We ran DFT-r2SCAN on NaCl (Fm-3m) (under uniaxial tension along [110], all other stress components relaxed) (remark: past the first instability in r2SCAN) and found that its shortest Na-Cl distance (among the unstrained crystal's neighbours, at the highest stress) is 2.66 Å and its longest Na-Cl distance (among the unstrained crystal's neighbours, at the highest stress) is 3.20 Å.